Computed values

Task: estimate the r2SCAN+rVV10, against HSE06's band edges result for interstitial H in K3InAs2 (Ibam).
Answer: distance of the deepest charge transition level from the closer band edge 0.26 eV, donor CTL below the CB minimum 0.26 eV, acceptor level above the VBM 1.03 eV and E_f(H_i⁺, EF = E_VBM) 0.23 eV

Q: What does DFT (r2SCAN) give for MnGaB (Cmmm)?
A: The density is 6.43 g/cm3, the signed distance to the hull of all other phases (positive above) is 86 meV atom⁻¹ and the density of states at the Fermi energy is 0.27 per eV per atom.

Q: What does r2SCAN+rVV10 give for LaCuGe₂ (Cmcm)?
A: The degree of elongation of the equilibrium particle shape is 1.16, the Wulff shape flatness is 1.051, the weighted surface energy of the Wulff shape is 1.19 J m⁻², the formation energy of a 5 nm nanoparticle is -0.511 eV per atom and the equilibrium morphology sphericity is 0.94.

Q: What does r2SCAN+rVV10 give for Ge₃As₂P (C2/m)?
A: The magnetization M is 0.00 Bohr magnetons per atom.